Calculated properties

crystal, symmetry, functional, result
NaLi3PbO4, P-1, GGA-PBEsol, direction-averaged optical dielectric constant 4.191; polarization-averaged long-wavelength refractive index 2.047
Rb2FBr, P4/mbm, GGA-PBE, direction-averaged optical dielectric constant 2.398